compound; symmetry; case; method; calculated band gap [eV]
CaIn2TiO6; R3; at 9 GPa; DD-r2SCANH; 5.51